[r2SCAN+rVV10] monoclinic BaSr5Bi4 (space group C2/m, No. 12): formation energy from the elements = -1.06 eV atom⁻¹
[DFT (r2SCAN)] Na2Ca3PbO6 (space group C2/m): formation energy from the elements = -2.33 eV atom⁻¹
[DFT (r2SCAN)] orthorhombic Pt14AgSb (space group Cmmm, No. 65): formation energy from the elements = -0.03 eV atom⁻¹
[DFT (r2SCAN)] tetragonal ZnGaAlSe4 (space group I-4, No. 82): formation energy from the elements = -0.87 eV atom⁻¹
[DFT (r2SCAN)] monoclinic Fe2Pd8Pt (space group C2/m, No. 12): formation energy from the elements = -0.13 eV atom⁻¹
[DFT (r2SCAN)] tetragonal Ba5In2Sb (space group I4/mcm, No. 140): formation energy from the elements = -0.72 eV atom⁻¹
[DFT (r2SCAN)] tetragonal Ba5Au (space group P4/mmm, No. 123): formation energy from the elements = -0.26 eV atom⁻¹
[DFT (r2SCAN)] trigonal LiCdGaF6 (space group P-31c, No. 163): formation energy from the elements = -2.85 eV atom⁻¹
[DFT (r2SCAN)] orthorhombic Ba2TaO5 (space group Pnma, No. 62): formation energy from the elements = -2.98 eV atom⁻¹
[DFT (r2SCAN)] La5Cu (space group C2/m): formation energy from the elements = -0.03 eV atom⁻¹
[DFT (r2SCAN)] orthorhombic Mo5SiP2 (space group Immm, No. 71): formation energy from the elements = -0.40 eV atom⁻¹
[DFT (r2SCAN)] monoclinic KRuV2O8 (space group C2/m, No. 12): formation energy from the elements = -2.08 eV atom⁻¹
[r2SCAN+rVV10] trigonal NaCdAcBr6 (space group P-31c, No. 163): formation energy from the elements = -1.72 eV atom⁻¹
[DFT (r2SCAN)] Tl (space group P63/mmc): formation energy from the elements = 0.00 eV atom⁻¹
[r2SCAN+rVV10] Y4IrTe3 (space group Cmmm): formation energy from the elements = -1.40 eV atom⁻¹
[DFT (r2SCAN)] orthorhombic PdCm2O4 (space group Cmce, No. 64): formation energy from the elements = -2.69 eV atom⁻¹